RuOF3(ads) → RuF3(ads) + O(ads) on the Ru(0001) surface
functional: r2SCAN+rVV10//rev-vdW-DF2
remark: the same calculation in rev-vdW-DF2 missed its lab check
activation energy from the adsorbed reactant: 0.51 eV